O on As's site at the As core of the Lomer edge dislocation in GaAs [F-43m] (Burgers vector 1/2⟨110⟩, line along ⟨110⟩, glide plane (001), core structure: 5/7 ring, one defect per 16.0 Å of line) was studied in DFT-r2SCAN (remark: the crystal between the cell's cores is strongly sheared), where its d_min(O–X) in bulk, X = any neighboring atom, charge state +1 equals 2.01 Å and its q_Löwdin(O), bulk, defect charge +1 equals -0.67 e.

O on Sb's site at the Sb core of the 90° Shockley partial in AlSb [F4̄3m] (Burgers vector 1/6⟨112⟩, line along ⟨110⟩, glide plane (111), core structure: glide set, with the double-period reconstruction, one defect per 17.5 Å of line) was studied in DFT-r2SCAN, where its d_min(O–X) in bulk, X = any neighboring atom, charge state -1 equals 1.87 Å and its q_Löwdin(O), bulk, defect charge -1 equals -0.82 e.